First-principles data

Within r2SCAN+rVV10, Al on Mo's site in free-standing monolayer 2H-MoTe2 (remark: such values missed their lab check) is found to have an E(-/2-) - E_VBM of 1.29 eV, an E_CBM - E(-/2-) of -0.11 eV and a defect level ε(-1/-2) with respect to the vacuum level of -3.79 eV. Within HSE06, a substitutional strontium impurity at the germanium site in zincblende Ge0.5Si0.5 (remark: not converged with the cell's size) is found to have an E(0/-) - E_VBM of 0.44 eV and an E_CBM - E(0/-) of 0.66 eV. A substitutional germanium impurity at the yttrium site in cubic Y2O3 (Wyckoff 8a site, 6-fold coordinated by O, mean neighbour distance 2.28 Å) was studied in HSE06 (remark: the host's gap may be too narrow; this method missed its lab check), where its E(+/-) - E_VBM equals 3.57 eV and its E_CBM - E(+/-) equals 2.09 eV. A substitutional iron impurity at the boron site in c-BP was studied in DD-RSH-CAM (remark: less sure for a partly filled d or f shell; this method missed its lab check), where its E(+/0) - E_VBM equals 0.69 eV, its E_CBM - E(+/0) equals 1.26 eV, its E(0/-) - E_VBM equals 1.39 eV and its E_CBM - E(0/-) equals 0.57 eV. an excess La atom in non-crystalline Al2O3 (mean of per-cell minimum-energy sites) was studied in DD-PBE0 on r2SCAN geometries (remark: not checked against measurements; a learned potential made the glass; a charge between them is left out, as it didn't stay on the guest), where its E(3+/+) - E_VBM equals 5.25 eV. a vacancy of Ga in free-standing monolayer GaSe was studied in r2SCAN+rVV10 (remark: such values missed their lab check), where its E(+/0) - E_VBM equals 0.21 eV, its E_CBM - E(+/0) equals 2.38 eV, its defect level ε(+1/0) with respect to the vacuum level equals -5.87 eV, its E(0/-) - E_VBM equals 0.69 eV, its E_CBM - E(0/-) equals 1.90 eV and its defect level ε(0/-1) with respect to the vacuum level equals -5.39 eV. A niobium interstitial defect in Si (spin-polarized, total moment 1 μB at charge state 0 and 0 μB at charge state -1) was studied in r2SCAN (remark: this method missed its lab check), where its E(0/-) - E_VBM equals 0.64 eV and its E_CBM - E(0/-) equals 0.13 eV. When Si (Fd-3m) is measured, the defect level below the conduction band is 0.28 eV (single crystal, for Nb, acceptor, interstitial, DLTS). Within r2SCAN with HSE06 band edges, a tungsten interstitial defect in ordered Ga0.125Al0.875N (space group #8) (atomically ordered alloy) (remark: a lower state may be missing; spin-orbit coupling matters here, and is left out; less sure for a partly filled d or f shell; a charge may not be stable; the host's gap may be too narrow) is found to have an E(0/-) - E_VBM of 5.07 eV, an E_CBM - E(0/-) of 0.16 eV, an E(-/2-) - E_VBM of 5.18 eV and an E_CBM - E(-/2-) of 0.05 eV. A substitutional zinc impurity at the aluminum site in AlN (spin-polarized, total moment 1 μB at charge state 0 and 0 μB at charge state -1) was studied in r2SCAN (remark: this method missed its lab check), where its E(0/-) - E_VBM equals 0.55 eV and its E_CBM - E(0/-) equals 4.36 eV. As measured, AlN (wurtzite, P63mc) has a defect level above the valence band of 740 meV, or 0.74 eV (film, for Zn, acceptor, photoluminescence). Within DD-r2SCAN, a boron interstitial defect in alpha-quartz SiO2 (most stable geometry for each charge state) (remark: not checked against measurements) is found to have an E(+/-) - E_VBM of 6.57 eV, a pressure coefficient of the (+1/-1) transition level relative to the valence band maximum of 27 meV/GPa and a pressure coefficient of EC − ε(+1/-1) of 102 meV/GPa. A substitutional rhenium impurity at the carbon site in 4H-SiC (Wyckoff 2a site, 4-fold coordinated by Si, mean neighbour distance 1.89 Å) was studied in r2SCAN with HSE06 band edges (remark: spin-orbit coupling matters here, and is left out; less sure for a partly filled d or f shell; an unsure finite-size correction; a charge may not be stable; the host's gap may be too narrow), where its E(3+/2+) - E_VBM equals 0.67 eV and its E_CBM - E(3+/2+) equals 2.47 eV. Te substituting for Se in free-standing monolayer 1T-SnSe2 was studied in dielectric-dependent range-separated hybrid r2SCAN (remark: the defect holds the carrier little better than the perfect sheet does; one charge is never the lowest in HSE06 (negative U); such values missed their lab check), where its E(+/0) - E_VBM equals 0.34 eV, its E_CBM - E(+/0) equals 2.02 eV and its defect level ε(+1/0) with respect to the vacuum level equals -6.71 eV. A substitutional gold impurity at the hafnium site in ferroelectric orthorhombic HfO2 was studied in DD-RSH-CAM (remark: spin-orbit coupling matters here, and is left out; less sure for a partly filled d or f shell), where its E(2-/3-) - E_VBM equals 4.24 eV and its E_CBM - E(2-/3-) equals 2.86 eV. Interstitial Ru in rhombohedral YOF (space group R-3m) was studied in HSE06 (remark: a lower state may be missing; less sure for a partly filled d or f shell; the carriers may be the host's own; a charge may not be stable; the host's gap may be too narrow; this method missed its lab check), where its E(4+/3+) - E_VBM equals 0.60 eV and its E_CBM - E(4+/3+) equals 6.03 eV. A substitutional carbon impurity at the arsenic site in α-As2Te3 (space group #12) (4i Wyckoff site, 3 Te neighbours, mean distance 2.67 Å) was studied in r2SCAN+rVV10 with HSE06 band edges (remark: a lower state may be missing; spin-orbit coupling matters here, and is left out; a charge may not be stable; this method missed its lab check), where its E(0/-) - E_VBM equals 0.71 eV and its E_CBM - E(0/-) equals 0.05 eV. Within HSE06 on r2SCAN geometries, an extra Sb atom in amorphous Al2O3 (mean over cells' lowest sites) (remark: not checked against measurements; a learned potential made the glass) is found to have an E(3+/+) - E_VBM of 2.59 eV and an E(+/-) - E_VBM of 3.70 eV. A substitutional carbon impurity at the selenium site in 2H-WSe2 (space group #194) was studied in r2SCAN+rVV10 with HSE06 band edges, where its E(0/-) - E_VBM equals 0.81 eV and its E_CBM - E(0/-) equals 0.70 eV. A pair made of a vacant germanium site and a hydrogen interstitial defect in argutite (GeO2) (most stable geometry for each charge state) was studied in HSEsol (remark: not checked against measurements), where its E(2-/3-) - E_VBM equals 1.68 eV, its pressure coefficient of the (-2/-3) transition level relative to the valence band maximum equals 9 meV/GPa and its pressure coefficient of EC − ε(-2/-3) equals 43 meV/GPa. substitutional Ru on the W site in freestanding 2H-WS2 monolayer was studied in r2SCAN+rVV10 (remark: such values missed their lab check), where its E(0/-) - E_VBM equals 1.94 eV, its E_CBM - E(0/-) equals 0.03 eV and its defect level ε(0/-1) with respect to the vacuum level equals -4.01 eV. Within DD-r2SCAN, a pair made of a substitutional chlorine impurity at the oxygen site and a vacant zirconium site in monoclinic ZrO2 (space group #14) (most stable geometry for each charge state) (remark: its two charges lie on unlike sites or axes; not checked against measurements) is found to have an E(-/3-) - E_VBM of 2.38 eV, a pressure coefficient of the (-1/-3) transition level relative to the valence band maximum of 28 meV/GPa and a pressure coefficient of EC − ε(-1/-3) of -26 meV/GPa. Ru on B's site in BN (space group F-43m) was studied in r2SCAN with HSE06 band edges (remark: less sure for a partly filled d or f shell; the host's gap may be too narrow), where its E(+/0) - E_VBM equals 3.53 eV, its E_CBM - E(+/0) equals 2.26 eV, its E(0/-) - E_VBM equals 4.66 eV and its E_CBM - E(0/-) equals 1.13 eV. Within HSE06, a substitutional silver impurity at the zinc site in ZnTe (remark: spin-orbit coupling matters here, and is left out; may be too deep; less sure for a partly filled d or f shell) is found to have an E(0/-) - E_VBM of 0.27 eV and an E_CBM - E(0/-) of 2.05 eV. Experiment gives ZnTe (F-43m) a defect level above the valence band of 110 meV, or 0.11 eV (for Ag, acceptor) and a defect level above the valence band of 0.11 eV (for Ag, deep acceptor). Within HSE06 + a hydrogenic model with r2SCAN's band mass, a substitutional gallium impurity at the tin site in alpha-SnO (remark: an unsure finite-size correction; this method missed its lab check) is found to have an E(0/-) - E_VBM of 0.11 eV and an E_CBM - E(0/-) of 0.23 eV. Within r2SCAN+rVV10, a vacancy of N in free-standing monolayer ZrNCl (β) (remark: such values missed their lab check) is found to have an E(2+/+) - E_VBM of 0.30 eV, an E_CBM - E(2+/+) of 1.89 eV and a defect level ε(+2/+1) with respect to the vacuum level of -6.64 eV. A zinc interstitial defect in Ge (spin-polarized, total moment 0 μB at charge state +2 and 1 μB at charge state +1) was studied in r2SCAN (remark: one charge would lose its carrier to a band; this method missed its lab check), where its E(2+/+) - E_VBM equals -0.14 eV and its E_CBM - E(2+/+) equals 0.58 eV. Within rev-vdW-DF2, an adatom of Sn on free-standing puckered monolayer SnSe (remark: an unsure charge correction; its spin or shape changed in this method; such values missed their lab check) is found to have an E(-/2-) - E_VBM of 1.26 eV, an E_CBM - E(-/2-) of -0.25 eV and a defect level ε(-1/-2) with respect to the vacuum level of -3.27 eV. Gd on Sn's site in rutile SnO2 (space group P42/mnm) was studied in HSE06 (remark: a lower state may be missing; the host's gap may be too narrow; not checked against measurements; 4f levels left out), where its E(0/-) - E_VBM equals 0.53 eV and its E_CBM - E(0/-) equals 2.34 eV. Within G₀W₀@r2SCAN + r2SCAN relaxation energies, a substitutional ruthenium impurity at the boron site in zincblende BAs (remark: less sure for a partly filled d or f shell; not converged with the cell's size; not checked against measurements) is found to have an E(+/0) - E_VBM of 1.03 eV and an E(0/-) - E_VBM of 1.72 eV. A substitutional indium impurity at the titanium site in rutile TiO2 (space group #136) was studied in DD-RSH-CAM (remark: a lower state may be missing; this method missed its lab check), where its E(+/0) - E_VBM equals 0.12 eV, its E_CBM - E(+/0) equals 3.95 eV, its E(0/-) - E_VBM equals 0.82 eV and its E_CBM - E(0/-) equals 3.26 eV. Co on Mo's site in free-standing monolayer 2H-MoSe2 was studied in dielectric-dependent range-separated hybrid r2SCAN (remark: the defect holds the carrier little better than the perfect sheet does; such values missed their lab check), where its E(-/2-) - E_VBM equals 2.32 eV, its E_CBM - E(-/2-) equals 0.12 eV and its defect level ε(-1/-2) with respect to the vacuum level equals -3.67 eV. Within r2SCAN+rVV10 on r2SCAN geometries, an excess Co atom in non-crystalline TiO2 (mean of per-cell minimum-energy sites) (remark: not checked against measurements; a learned potential made the glass) is found to have an E(3+/2+) - E_VBM of 1.13 eV. Within r2SCAN+rVV10, substitutional Ni on the S site in freestanding 2H-MoS2 monolayer (remark: such values missed their lab check) is found to have an E(+/0) - E_VBM of -0.19 eV, an E_CBM - E(+/0) of 1.96 eV, a defect level ε(+1/0) with respect to the vacuum level of -6.35 eV, an E(0/-) - E_VBM of 1.75 eV, an E_CBM - E(0/-) of 0.02 eV and a defect level ε(0/-1) with respect to the vacuum level of -4.41 eV.